Simulation summary

pristine Ni(111), surface Ni atom (bonded to 9 Ni, and to N of the adsorbate; 0.1 Å above the adsorbate-free surface's top heavy atom; one of 2 alike) beside the adsorbed product of the step N2H4 → NHNH2* + H* (N2H4 dissociates at a bond to H), areal coverage of 1.20 per square nanometer; r²SCAN+rVV10 (remark: the product may have lower forms); Ni-Ni bond length (min) 2.40 Å; longest Ni–Ni bond length 2.57 Å; Ni–N bond length to the adsorbate 1.99 Å